DFT results

According to rev-vdW-DF2, the band of the rock of NH2 bonded to Si (4 modes per cell) at the reacting site before the step N-H* + MoO2Cl2 → N-MoO2Cl* + HCl on (NH2 + H)/Si(100)-(2×1) with one pair on every dimer and all pairs oriented alike along the row (in-plane cell area of 1.2 nm²) (remark: not checked against measurements) has an IR intensity per cell with the field normal to the surface of 0.7 km/mol. According to PBEsol, the band of the N-H stretch of NH2 bonded to Hf and Si (the lower in wavenumber of 2 such; one mode per cell) at the reacting site after the step N-H* + HfCl4 → N-HfCl3* + HCl on alpha-cristobalite SiO2 (101) surface carrying 4.9 × 10¹⁴ NH2/cm² (in-plane cell area of 1.6 nm²) (remark: not checked against measurements; one of several forms of this termination; the product may have lower forms; rough, from few k-points) has an absolute IR intensity A per cell (E ∥ surface, both directions summed) of 330 km/mol. According to r2SCAN+rVV10, the band of the twist of NH2 bonded to two Si (mixed with the Mo-N stretch of N bonded to Mo and Si; Si-N stretch of N bonded to Mo and Si; the lower in wavenumber of 2 such; one mode per cell) at the reacting site after the step N-H* + MoF6 → N-MoF5* + HF on β-Si3N4(0001) functionalized with NH2 at 6.0/nm² and NH at 6.0/nm² (in-plane cell area of 1.5 nm²) (remark: not checked against measurements; the product may have lower forms) has an IR intensity per cell with the field normal to the surface of 190 km/mol.